DFT results

SiHCl3(ads) → SiCl3(ads) + H(ads) on Si-terminated RhSi(011), MnP structure with axes b < a < c, at an F precoverage of 10.1 nm⁻², slab cell with a surface area of 1.58 nm²; harmonic transition-state theory on rev-vdW-DF2 (remark: this method missed its lab check on clean surfaces' barriers; the surface itself rearranges; the layer rearranges into a lower form than its reference; the layer has a lower arrangement that the search missed; counts from the reactant's rearranged layer; the top may be too high, as its layer is in a higher form than the reactant's; may include a further rebuilding of the surface; may be too fast, as any rise to the separated fragments isn't counted); log10 of the forward rate constant in s⁻¹ at 200 °C: 5.2; log10 of the forward rate constant in s⁻¹ at 300 °C: 6.3; log10 of the forward rate constant in s⁻¹ at 400 °C: 7.1
reaction Al(CH3CH(CH2)CH3)(dmap)* → Al(dmap)* + CH3CH(CH2)CH3* on Al-terminated Ni2Al3(10-11), dmap: 1-dimethylamino-2-propoxide; harmonic transition-state theory on RPBE//rev-vdW-DF2; log10 of the forward rate constant in s⁻¹ at 200 °C: -0.3; log10 of the forward rate constant in s⁻¹ at 300 °C: 2.0; log10 of the forward rate constant in s⁻¹ at 400 °C: 3.6; base-10 logarithm of the per-site reverse rate constant in s⁻¹ at 300 °C and unit coverages: 0.1